hexagonal LaScCu4(10-10) (P6/mmm), 14.6 Å film / r²SCAN / work function Φ: 3.96 eV
hexagonal Ag3CuIn3(0001) (P63/mmc), 11.2 Å film / HSEsol / work function Φ: 4.34 eV
Mn2Fe (C2/m), (001) surface, 11.2 Å film / GGA-PBEsol / work function Φ: 4.96 eV
HfCuGe2 (P4/nmm), (100) surface, 7.5 Å film / HISS+SOC / work function Φ: 4.49 eV
tetragonal SrNi2P2(100) (I4/mmm), 11.7 Å film / HSE / work function Φ: 3.66 eV
tetragonal La4YGa5(110) (P4/mmm), 10.3 Å film / r2SCAN+SOC / work function Φ: 2.88 eV
hexagonal La2Zn6Ge3(10-10) (P-62m), 19.7 Å film / BEEF-vdW / work function Φ: 3.47 eV
cubic ScIrCoSn(110) (F-43m), 4.4 Å film / GGA-PBEsol / work function Φ: 3.86 eV
ScPt4Al3 (R-3m), (11-20) surface, 6.4 Å film / HSE / work function Φ: 4.52 eV
LaNiAu2 (Cmcm), (010) surface, 14.6 Å film / GGA-PBEsol / work function Φ: 2.73 eV
Hf3Zn2 (P4/mmm), (101) surface, 9.5 Å film / HSE / work function Φ: 3.98 eV
monoclinic TiAsS4 (P2/m), two-dimensional crystal, 1 layer / DFT-LDA / work function Φ: 6.29 eV